Simulation summary

Crystal	System	Theory	Remark	Result
amorphous InGaZnO4 of low density (5.24 g/cm³)	O atom (neighbours Ga at 1.89 Å (which has 4 O), In at 2.03 Å (4 O), Zn at 2.09 Å (4 O); 2.01 Å from the defect) at an O vacancy (charge 0; the missing O was bonded to 1 In, 2 Ga and 1 Zn; nearest metals Zn at 1.7 Å, Ga at 1.8 Å, Ga at 1.9 Å, In at 2.5 Å and Zn at 3.7 Å)	LAK ΔSCF on r2SCAN geometries	not checked against measurements; a learned potential made the glass	O 1s XPS binding energy shift vs. the mean over O atoms in the defect-free film -0.32 eV
clean (0001)-oriented α-Al2O3 surface	O atom (bonded to O and Al of the surface) of adsorbed atomic O, surface concentration Γ = 0.73 nm⁻²	r2SCAN ΔSCF on r2SCAN+rVV10 geometries	not checked against measurements; less sure, as electrons probably drifted into a level that the hole pulls down	O 1s BE shift from O with 2 bonded H neighbors in H2O vapor -3.36 eV; final-state component ΔE_final of the O 1s shift from O bonded to 2 H in H2O gas -3.79 eV
4H-SiC(0001) surface with each topmost Si atom capped by one H atom	O atom (in OH; bonded to H, and to Si of the surface; donating an H bond to N) of reacted N2O (split into N2 (with no bond to the surface) and OH (with H from the slab, on Si)), surface concentration Γ = 1.02 nm⁻²	PBEsol ΔSCF on r2SCAN+rVV10 geometries	not checked against measurements; other products may be lower	O 1s binding energy minus that of O bonded to N in gaseous N2O -4.70 eV
a-InGaZnO (In:Ga:Zn = 3:1:2)	O atom (neighbours Zn at 1.97 Å (which has 3 O), Zn at 2.00 Å (4 O), Zn at 2.09 Å (4 O), In at 2.10 Å (5 O); 2.43 Å from the defect) at an O vacancy (charge 0; the missing O was bonded to 2 In and 2 Zn; nearest metals Zn at 1.7 Å, In at 2.0 Å, Zn at 2.3 Å, In at 2.5 Å and In at 3.2 Å)	HSE06 ΔSCF on r2SCAN geometries	not checked against measurements; a learned potential made the glass; it may ionize in a larger cell	O 1s XPS binding energy shift vs. the mean over O atoms in the defect-free film 0.26 eV
In-Ga-O in the amorphous phase (In:Ga at. ratio 1:1)	O atom (of a hydroxyl; neighbours Ga at 1.88 Å (which has 4 O), Ga at 1.96 Å (6 O); H at 1.002 Å; 1.0 Å from the defect) at interstitial H (charge -1; as a hydroxyl; nearest metals Ga at 2.4 Å, Ga at 2.4 Å, Ga at 2.6 Å, In at 2.9 Å and In at 3.1 Å)	LAK ΔSCF on r2SCAN geometries	a learned potential made the glass; it may ionize in a larger cell; metals trap two of the electrons, and in HSE06 such forms are almost never as stable as charge +1; includes a lasting rearrangement of the glass; without the cell's charged background, about 0.2 eV higher per unit of positive charge	O 1s XPS binding energy shift vs. the mean over O atoms in the defect-free film 1.10 eV
amorphous In-Ga oxide (In:Ga = 3:1)	O atom (neighbours In at 2.13 Å (which has 6 O), In at 2.16 Å (6 O), In at 2.16 Å (6 O), In at 2.18 Å (6 O)), defect-free, quenched sample 1	HSE06 ΔSCF on r2SCAN geometries	not checked against measurements; a learned potential made the glass	O 1s XPS binding energy shift vs. the mean over O atoms in the defect-free film 0.27 eV
SiO2 on (001) silicon (model 2)	O atom (bonded to 2 Si at 1.62 to 1.64 Å with an angle of 139°; 3.2 Å from the defect's centre; 1.6 Å into the amorphous SiO2 from the interface) at a Si dangling bond (backed by three Si, a centre of the Pb family) (charge -1; 1.2 Å into the Si from the interface) in a stack	r2SCAN ΔSCF on HSE06 geometries	atoms' shifts narrowly missed their lab check; one small model of the interface	O 1s CLS vs. the same atom with the defect absent -0.74 eV
HfO2/nitrided SiO2 on Si(001)	O atom (bonded to 2 Si at 1.66 Å with an angle of 138°; 1.7 Å from the defect's centre; 0.1 Å into the Si from the Si/SiO2 interface at the channel's lower face) at a Si dangling bond (backed by two Si and one O) (charge 0; spin moment 1 μB; 0.4 Å into the Si from the Si/SiO2 interface at the channel's lower face) in a stack	HSE06 ΔSCF	atoms' shifts narrowly missed their lab check; one small model of the interface; the mean of any spin-split line; includes this model's interface dipole	O 1s binding energy shift with respect to the average peak position within the amorphous SiO2 on top of the channel without the defect -0.97 eV
a-InGaZnO (In:Ga:Zn = 3:1:1)	O atom (neighbours Ga at 1.88 Å (which has 5 O), Ga at 2.06 Å (5 O), Zn at 2.16 Å (5 O), In at 2.16 Å (5 O); 3.84 Å from the defect) at interstitial H (charge -1; as H on metal; nearest metals In at 1.8 Å, In at 2.2 Å, Ga at 2.9 Å, In at 3.0 Å and Zn at 3.7 Å)	r2SCAN ΔSCF	not checked against measurements; a learned potential made the glass; usually not the lowest form at this charge; includes a lasting rearrangement of the glass; without the cell's charged background, about 0.2 eV higher per unit of positive charge	O 1s XPS binding energy shift vs. the mean over O atoms in the defect-free film -0.02 eV
bare TiN (100) substrate	O atom (bonded to C; 6.2 Å above the adsorbate-free surface's top heavy atom) of intact adsorbed Mo(CO)6, surface concentration Γ = 0.86 nm⁻²	RPBE ΔSCF on r2SCAN+rVV10 geometries	not checked against measurements; a charge-transfer final state, so the main line may lie higher	core-level shift (CLS) of O 1s, after addition of the surface's pre-adsorption work function, with respect to O bound to C in the free hexacarbonylmolybdenum(0) molecule -3.82 eV
a-InGaZnO (In:Ga:Zn = 5:1:6)	O atom (neighbours Ga at 2.02 Å (which has 4 O), Zn at 2.03 Å (4 O), In at 2.14 Å (5 O), In at 2.15 Å (5 O); 2.39 Å from the defect) at an O vacancy (charge 0; the missing O was bonded to 1 In, 1 Ga and 2 Zn; nearest metals Ga at 1.7 Å, In at 1.8 Å, Zn at 1.9 Å, Zn at 2.8 Å and Zn at 2.9 Å)	LAK ΔSCF on r2SCAN geometries	not checked against measurements; a learned potential made the glass	O 1s XPS binding energy shift vs. the mean over O atoms in the defect-free film 0.44 eV
surface-hydroxylated m-HfO2(-111) (2.3 OH_t and 2.3 OH_br per nm²)	O atom (bonded to Mo) of intact adsorbed MoO2Cl2, surface concentration Γ = 0.76 nm⁻²	r2SCAN ΔSCF on r2SCAN+rVV10 geometries	not checked against measurements	O 1s binding energy minus that of O bonded to Mo in gaseous MoO2Cl2 -2.44 eV; initial-state O 1s chemical shift referenced to Mo-bonded O in the free MoO2Cl2 molecule -0.87 eV; final-state effect on the O 1s core-electron binding energy shift from O bonded to Mo in gaseous MoO2Cl2 -1.57 eV
In-Zn-O in the amorphous phase (In:Zn at. ratio 1:1)	O atom (of a hydroxyl; neighbours Zn at 2.08 Å (which has 4 O), Zn at 2.08 Å (4 O), Zn at 2.23 Å (4 O); H at 0.971 Å; 0.97 Å from the defect) at interstitial H (charge +1; as a hydroxyl; nearest metals Zn at 2.5 Å, Zn at 2.6 Å, Zn at 2.6 Å, Zn at 2.7 Å and Zn at 2.7 Å)	LAK ΔSCF on r2SCAN geometries	a learned potential made the glass; the structure isn't a minimum in HSE06; includes a lasting rearrangement of the glass; without the cell's charged background, about 0.2 eV higher per unit of positive charge	O 1s XPS binding energy shift vs. the mean over O atoms in the defect-free film 2.15 eV
amorphous In-Ga-Zn oxide (In:Ga:Zn = 1:3:2)	O atom (of a hydroxyl; neighbours Zn at 1.94 Å (which has 4 O), Zn at 1.98 Å (4 O), Zn at 2.16 Å (4 O); H at 0.998 Å; 1.0 Å from the defect) at interstitial H (charge +1; as a hydroxyl; nearest metals Zn at 2.2 Å, Zn at 2.4 Å, Ga at 2.4 Å, Zn at 2.5 Å and Zn at 2.5 Å)	r2SCAN ΔSCF	a learned potential made the glass; without the cell's charged background, about 0.2 eV higher per unit of positive charge	O 1s XPS binding energy shift vs. the mean over O atoms in the defect-free film 1.08 eV
a-InGaZnO (In:Ga:Zn = 2:2:1)	O atom (of a hydroxyl; neighbours In at 2.23 Å (which has 6 O), In at 2.25 Å (6 O); H at 0.986 Å; 0.99 Å from the defect) at interstitial H (charge -1; as a hydroxyl; nearest metals Ga at 2.3 Å, In at 2.6 Å, In at 2.7 Å, Ga at 2.7 Å and In at 2.9 Å)	r2SCAN ΔSCF	a learned potential made the glass; the structure isn't a minimum in HSE06; metals trap two of the electrons, and in HSE06 such forms are almost never as stable as charge +1; without the cell's charged background, about 0.2 eV higher per unit of positive charge	O 1s XPS binding energy shift vs. the mean over O atoms in the defect-free film 0.11 eV
In-Ga-O in the amorphous phase (In:Ga at. ratio 2:1)	O atom (neighbours Ga at 1.91 Å (which has 5 O), In at 2.23 Å (6 O), In at 2.47 Å (6 O), In at 2.50 Å (6 O), In at 2.52 Å (5 O); 2.79 Å from the defect) at interstitial H (charge -1; as H on metal; nearest metals In at 1.8 Å, In at 2.2 Å, Ga at 2.3 Å, In at 2.6 Å and Ga at 3.5 Å)	HSE06 ΔSCF on r2SCAN geometries	not checked against measurements; a learned potential made the glass; usually not the lowest form at this charge; without the cell's charged background, about 0.2 eV higher per unit of positive charge	O 1s XPS binding energy shift vs. the mean over O atoms in the defect-free film -0.26 eV
ZrO2/SiO2 on Si(001)	mean line of the regular O atoms inside the amorphous ZrO2 in a stack	r2SCAN ΔSCF on HSE06 geometries	one small model of the interface; includes this model's interface dipole	O 1s core-electron binding-energy shift ΔE_b against the interior average of the amorphous SiO2 on the top face of the channel -1.60 eV
a-InGaZnO (In:Ga:Zn = 10:1:1)	random atom, without defects	r2SCAN ΔSCF	not checked against measurements; a learned potential made the glass	mean O 1s binding-energy shift of the 5 sites coordinated by 3 In and 1 Ga, referenced to the mean for O in the defect-free film 0.16 eV; mean O 1s binding-energy shift of the 4 sites coordinated by 3 In and 1 Zn, referenced to the mean for O in the defect-free film 0.27 eV; average O 1s binding energy shift of the 8 O atoms coordinated by 4 In, with respect to the O average in the defect-free film -0.01 eV; mean Zn 2p core-level binding-energy shift over 8 sites (relative to the Zn mean in the defect-free film) 0.01 eV; Zn 2p binding energy minus its mean over Zn atoms in the defect-free film, lowest of 8 sites -0.22 eV; ΔBE(Zn 2p) relative to the Zn mean in the defect-free film (max of 8 sites) 0.42 eV
amorphous HfO2 capacitor with TiN(001) electrodes	O atom (bonded to 3 Hf at 2.01 to 2.27 Å; 1.7 Å from the defect's centre; 3.5 Å into the amorphous HfO2 from the electrode's outer plane) at an O vacancy (2.0 Å into the amorphous HfO2 from the electrode's outer plane) in a stack	r2SCAN ΔSCF	atoms' shifts narrowly missed their lab check; one small model of the interface; the stack has a lower, rebuilt form	O 1s CLS vs. the same atom with the defect absent 0.65 eV
a-HfO2 on a-InGaZn4O7	O atom (bonded to 3 Hf at 2.08 to 2.10 Å; 5.4 Å into the amorphous HfO2 from the interface) in a stack	r2SCAN ΔSCF on HSE06 geometries	atoms' shifts narrowly missed their lab check; one small model of the interface; includes this model's interface dipole	ΔBE(O 1s) vs. the amorphous InGaZn4O7 interior mean -0.44 eV
amorphous In-Ga-Zn oxide (In:Ga:Zn = 1:1:4)	O atom (neighbours Zn at 1.96 Å (which has 4 O), Zn at 2.04 Å (5 O), In at 2.07 Å (5 O), Zn at 2.08 Å (4 O); 2.49 Å from the defect) at interstitial H (charge -1; as H on metal; nearest metals Ga at 1.5 Å, Ga at 2.3 Å, Zn at 2.5 Å, Zn at 3.0 Å and Ga at 3.1 Å)	r2SCAN ΔSCF	not checked against measurements; a learned potential made the glass; usually not the lowest form at this charge; without the cell's charged background, about 0.2 eV higher per unit of positive charge	O 1s XPS binding energy shift vs. the mean over O atoms in the defect-free film -0.65 eV
In2O3 (amorphous)	O atom (of a hydroxyl; neighbours In at 2.12 Å (which has 6 O), In at 2.31 Å (6 O); H at 0.988 Å; 0.99 Å from the defect) at interstitial H (charge -1; as a hydroxyl; nearest metals In at 2.6 Å, In at 2.6 Å, In at 2.8 Å, In at 2.9 Å and In at 3.0 Å)	LAK ΔSCF on r2SCAN geometries	a learned potential made the glass; it may ionize in a larger cell; metals trap two of the electrons, and in HSE06 such forms are almost never as stable as charge +1; includes a lasting rearrangement of the glass; without the cell's charged background, about 0.2 eV higher per unit of positive charge	O 1s XPS binding energy shift vs. the mean over O atoms in the defect-free film 1.07 eV
amorphous Ga-Zn oxide (Ga:Zn = 5:1)	O atom (neighbours Ga at 1.76 Å (which has 3 O), Ga at 1.79 Å (4 O); 2.21 Å from the defect) at an O vacancy holding one H (charge +1; as H on metal; the missing O was bonded to 3 Ga; nearest metals Ga at 1.7 Å, Ga at 1.8 Å, Ga at 2.2 Å, Ga at 3.5 Å and Ga at 3.5 Å)	r2SCAN ΔSCF	not checked against measurements; a learned potential made the glass; without the cell's charged background, about 0.2 eV higher per unit of positive charge	O 1s XPS binding energy shift vs. the mean over O atoms in the defect-free film -0.54 eV
clean (-111) face of ZrO2 in the monoclinic phase	O atom (bonded to C, and to Zr of the surface; accepting an H bond from O) of intact adsorbed hexafluoroacetylacetone (enol), surface concentration Γ = 0.75 nm⁻²	HSE06 ΔSCF on r2SCAN+rVV10 geometries	not checked against measurements; at best metastable, as a reacted form is lower	core-level O 1s binding-energy shift (relative to O bonded to C in gaseous Hhfac) -2.49 eV